Simulation summary

La2AgCu intermetallic (P4/mmm, No. 123) was studied in HSE06 hybrid DFT, where its electronic density of states near the Fermi level (within about 0.2 eV) equals 0.747 states/eV per atom and its ⟨v_F⟩ equals 4.993 10⁵ m/s.